Simulation summary

Within DFT-PBEsol, SrSiSO2 (P4/mmm) (remark: doubtful: the cell and its end members may not have kept one structure) is found to have a ΔE_mix vs. Pm-3m SrSiO3 and Pm-3m SrSiS3 of 340.9 meV/atom.